Q: What does r2SCAN give for O_i near the a-HfO₂/a-In₂O₃ interface (a-HfO₂, 2.4 Å from interface 1, neighbours 1 Hf + 2 O at q = +2, 2 Hf + 2 In at q = -2) (remark: one site in one model; one charge is only metastable; the glass itself may hold the carrier; the defect moves or rebonds away from this site; its depth differs with its charge; the same calculation in HSE06 missed its lab check)?
A: The E_t − E_v (+2/+1), a-In₂O₃ is -0.45 eV.